DFT results

Formula  Case  Functional  Remark  Vibrational frequency in the harmonic approximation [cm⁻¹]  Harmonic vibrational frequency upon H-to-D isotopic substitution [cm⁻¹]
NH2-functionalized (101) face of α-cristobalite SiO2 (4.9 groups/nm²)  band of the antisymmetric Hf-Cl stretch of Cl bonded to Hf (mixed with the symmetric Hf-N stretch of NH2 bonded to Hf and Si; one mode per cell) at the reacting site after the step N-H* + HfCl4 → N-HfCl3* + HCl, cell area 1.6 nm²  r²SCAN+rVV10  such values missed their lab check in r2SCAN+rVV10; one of several forms of this termination; the product may have lower forms; less sure, as it couples to atoms that were held  315  314